r²SCAN+rVV10//rev-vdW-DF2 gives the conversion of surface-bound CH3CH2I to surface-bound CH3CHI and one H adatom on Ru(0001) with acac preadsorbed at an areal density of 2.5 nm⁻² (1.59 nm² cell, acac: acetylacetonate) (remark: the same calculation in rev-vdW-DF2 missed its lab check on clean surfaces' barriers; the barrier may be too high, as the path starts above the reactants' lowest state; the clean surface's cell may differ in width; the clean surface's value is doubtful) a ΔEa,app (covered − clean), with gas-phase reference states of 1.83 eV.
rev-vdW-DF2 predicts that the reaction Rh(CH2CHCH2)3* → Rh(CH2CHCH2)2(CH2CHCH)* + H* on Rh(111) precovered with 5.1 O per nm² (1.57 nm² cell) (remark: this method missed its lab check on clean surfaces' barriers; it binds differently on the clean surface) has a ΔEa,app (covered − clean), with gas-phase reference states of 0.17 eV.